Calculated properties

With r2SCAN meta-GGA, we obtain for the (211) surface of Fe3Pd (space group Fm-3m) a vacuum work function of 4.2 eV.

Calculations on the (100) surface of Y2ScS4 (space group I4/mmm, #139) with r2SCAN meta-GGA yield a vacuum work function of 3.1 eV.

Calculations on the (110) surface of FeTi2N3 (space group P21/m, #11) with r2SCAN meta-GGA yield a vacuum work function of 3.3 eV.

Calculations on the (31-1) surface of PtIn (space group C2/m) with r2SCAN meta-GGA yield a vacuum work function of 4.5 eV.

Calculations on the (10-1) surface of ScZr2Ni2 (space group C2/m, #12) (nonmagnetic calculation) with r2SCAN meta-GGA yield a vacuum work function of 3.2 eV.

With r2SCAN meta-GGA, we obtain for the (101) surface of Sc3Hf2N4 (space group C2/m, #12) a vacuum work function of 2.9 eV.

With r2SCAN meta-GGA, we obtain for the (100) surface of La6Rh5 (space group Pnnm, #58) a vacuum work function of 2.2 eV.

Calculations on the (02-21) surface of MgTi6Ru7 (space group R-3, #148) with r2SCAN meta-GGA yield a vacuum work function of 4.0 eV.

With r2SCAN meta-GGA, we obtain for the (10-11) surface of Zr2WRe3 (space group R-3m, #166) a vacuum work function of 3.1 eV.

Calculations on the (210) surface of FeAl (space group P4/mmm, #123) with r2SCAN meta-GGA yield a vacuum work function of 4.3 eV.

With r2SCAN meta-GGA, we obtain for the (001) surface of CsBaAu3 (space group Pmmn, #59) a vacuum work function of 1.6 eV.

With r2SCAN meta-GGA, we obtain for the (0001) surface of TiV2Au2C2 (space group R-3m, #166) a vacuum work function of 4.2 eV.